Calculated properties

With LAK on r²SCAN geometries, we obtain for an O atom (neighbours In at 2.06 Å (which has 6 O), In at 2.10 Å (5 O), In at 2.31 Å (6 O); 3.85 Å from the defect) at an O vacancy holding one H (charge 0; as H on metal; the missing O was bonded to 1 In and 2 Ga; nearest metals Ga at 1.8 Å, Ga at 1.9 Å, In at 2.5 Å, In at 3.3 Å and Ga at 3.4 Å) in a-In-Ga-O (cation ratio In:Ga = 1:2) (remark: a learned potential made the glass; this form is never the stable one in HSE06) a net s spin on the atom (in its PAW sphere) of 0.005 electrons and a net p spin on the atom (in its PAW sphere) of 0.057 electrons.
Calculations on an In atom (neighbours O at 2.05, 2.08 and 2.11 Å; H at 2.17 Å; nearest metal Zn at 2.68 Å; 1.96 Å from the defect) with the most spin in its sphere at an O vacancy holding one H (charge 0; as H on metal; the missing O was bonded to 2 In, 1 Ga and 1 Zn; nearest metals Ga at 1.8 Å, In at 2.0 Å, In at 2.5 Å, Zn at 2.6 Å and In at 3.2 Å) in low-density amorphous InGaZnO4 (5.53 g/cm³) with LAK on r²SCAN geometries (remark: a learned potential made the glass; this form is never the stable one in HSE06) yield a net s spin on the atom (in its PAW sphere) of 0.140 electrons, a net p spin on the atom (in its PAW sphere) of 0.104 electrons and a net d spin on the atom (in its PAW sphere) of 0.001 electrons.
With HSE06 on r²SCAN geometries, we obtain for an H atom (neighbours Zn at 1.64 Å (which has 3 O), In at 2.15 Å (4 O); nearest O at 2.78 and 2.79 Å) at an O vacancy holding one H (charge 0; as H on metal; the missing O was bonded to 2 In and 2 Zn; nearest metals In at 1.9 Å, Zn at 2.2 Å, In at 2.3 Å, Zn at 2.3 Å and In at 3.3 Å) in a-InGaZnO (In:Ga:Zn = 4:2:3) (remark: a learned potential made the glass; this form is never the stable one in HSE06) a net s spin on the atom (in its PAW sphere) of 0.025 electrons.
With r2SCAN, we obtain for an In atom (neighbours O at 1.99, 2.09, 2.13, 2.32 and 2.36 Å; nearest metal Zn at 3.10 Å; 4.96 Å from the defect) at an O vacancy with one H 2.3 Å away (charge 0; as H on metal; the missing O was bonded to 2 Ga and 1 Zn; the metals nearest to the vacant site are Ga at 1.6 Å, Zn at 2.6 Å, Ga at 2.9 Å, Zn at 3.4 Å and Ga at 3.4 Å) in amorphous In-Ga-Zn oxide (In:Ga:Zn = 2:3:1) (remark: a learned potential made the glass; this form is never the stable one in HSE06) a net s spin on the atom (in its PAW sphere) of 0.001 electrons, a net p spin on the atom (in its PAW sphere) of 0.000 electrons and a net d spin on the atom (in its PAW sphere) of 0.000 electrons.
With HSE06 on r²SCAN geometries, we obtain for an H atom (neighbours Ga at 1.63 Å (which has 3 O), In at 2.36 Å (5 O); nearest O at 2.60 and 2.65 Å) at an O vacancy holding one H (charge 0; as H on metal; the missing O was bonded to 1 In and 2 Ga; nearest metals Ga at 1.8 Å, Ga at 2.2 Å, In at 2.2 Å, Ga at 2.9 Å and Ga at 3.3 Å) in a-In-Ga-O (cation ratio In:Ga = 1:5) (remark: a learned potential made the glass; it may ionize in a larger cell; this form is never the stable one in HSE06) a net s spin on the atom (in its PAW sphere) of 0.001 electrons.
Calculations on an In atom (neighbours O at 2.06, 2.12, 2.18 and 2.27 Å; nearest metal Zn at 2.75 Å; 2.03 Å from the defect) with the most spin in its sphere at an O vacancy holding one H (charge 0; as H on metal; the missing O was bonded to 2 In and 2 Zn; nearest metals Zn at 1.9 Å, In at 2.0 Å, In at 2.0 Å, Zn at 2.3 Å and Zn at 3.1 Å) in amorphous In-Ga-Zn oxide (In:Ga:Zn = 5:1:6) with LAK on r²SCAN geometries (remark: a learned potential made the glass; it may ionize in a larger cell; this form is never the stable one in HSE06) yield a net s spin on the atom (in its PAW sphere) of 0.083 electrons, a net p spin on the atom (in its PAW sphere) of 0.069 electrons and a net d spin on the atom (in its PAW sphere) of 0.007 electrons.
With r2SCAN, we obtain for an In atom (neighbours O at 2.08, 2.13, 2.13, 2.14 and 2.26 Å; nearest metal Zn at 3.15 Å; 5.05 Å from the defect) at an O vacancy holding one H (charge 0; as H on metal; the missing O was bonded to 2 In and 1 Zn; nearest metals In at 1.9 Å, Zn at 2.0 Å, In at 2.5 Å, Ga at 3.3 Å and In at 3.5 Å) in a-InGaZnO (In:Ga:Zn = 3:1:1) (remark: a learned potential made the glass; it may ionize in a larger cell; this form is never the stable one in HSE06) a net s spin on the atom (in its PAW sphere) of 0.004 electrons, a net p spin on the atom (in its PAW sphere) of 0.001 electrons and a net d spin on the atom (in its PAW sphere) of 0.000 electrons.
With LAK on r²SCAN geometries, we obtain for a Zn atom (neighbours O at 1.90 and 1.92 Å; H at 1.65 Å; nearest metal Ga at 2.57 Å; 1.56 Å from the defect) at an O vacancy holding one H (charge 0; as H on metal; the missing O was bonded to 1 Ga and 2 Zn; nearest metals Zn at 1.6 Å, Ga at 1.9 Å, Zn at 1.9 Å, Zn at 3.1 Å and Zn at 3.5 Å) in a-Ga-Zn-O (cation ratio Ga:Zn = 1:5) (remark: a learned potential made the glass; it may ionize in a larger cell; this form is never the stable one in HSE06) a net s spin on the atom (in its PAW sphere) of 0.002 electrons, a net p spin on the atom (in its PAW sphere) of 0.043 electrons and a net d spin on the atom (in its PAW sphere) of 0.026 electrons.